crystal; symmetry; theory; remark; result
AcAmZr2O7; Imma; r2SCAN; -; magnetisation 0.44 T
Pt2PdNb; Pmmn; r2SCAN; metallic, and in good metals electrons carry most of the heat; "bulk over shear modulus 2.78; longitudinal sound speed 4.88 km/s; transverse sound speed 2.41 km/s; mean sound speed 2.70 km/s; Debye temperature 323 K; minimum lattice thermal conductivity 0.87 W/(m K)"
anti-PbCl2-type Rb2S; -; r2SCAN+rVV10; -; "bulk over shear modulus 2.39; longitudinal sound speed 2.98 km/s; transverse sound speed 1.55 km/s; mean sound speed 1.73 km/s; Debye temperature 159 K; minimum lattice thermal conductivity 0.32 W/(m K)"
Sn3ZnRh2Ca2; Cm; r2SCAN; -; resistivity times mean free path along worst axis 22.9 ×10⁻¹⁶ Ω m²
ScHfIr; Pnma; r2SCAN; -; "interband ε2 (3 eV) 14; interband ε2 (5 eV) 12"
Y2CoSn4; Amm2; r2SCAN; -; "plasma frequency 2.92 eV; rms Fermi velocity 3.73 ×10⁵ m/s; resistivity times mean free path 23.1 ×10⁻¹⁶ Ω m²; lowest plasma frequency 1.95 eV; highest plasma frequency 3.39 eV; resistivity times mean free path along best axis 17.3 ×10⁻¹⁶ Ω m²"
NpNaRb2Se4; P2/m; r2SCAN+rVV10; -; energy of formation -1.40 eV per atom
K2C4O2S2·2H2O; P21/c; r2SCAN+rVV10; -; "bulk over shear modulus 2.04; longitudinal sound speed 3.92 km/s; transverse sound speed 2.14 km/s; mean sound speed 2.38 km/s; Debye temperature 295 K; minimum lattice thermal conductivity 0.79 W/(m K)"
cubanite (CuFe2S3); Pnma; r2SCAN; -; "elastic constant (C44) 25.9 GPa; elastic constant (C55) 23.6 GPa; elastic constant (C66) 19.1 GPa"
Ga3Mg9Sr; C2/m; r2SCAN; -; "interband ε2 (0.5 eV) 123; interband ε2 (0.75 eV) 89; interband ε2 (1 eV) 58; interband ε2 (1.25 eV) 45; interband ε2 (1.5 eV) 34; interband ε2 (2 eV) 19"
C14H13PS; P21; r2SCAN+rVV10; -; calculated band gap 3.41 eV
Al9Pd2Y3; Immm; r2SCAN; -; "elastic constant (C11) 182 GPa; elastic constant (C12) 74.1 GPa; elastic constant (C13) 48.5 GPa; elastic constant (C22) 117 GPa; elastic constant (C23) 58.8 GPa; elastic constant (C33) 187 GPa"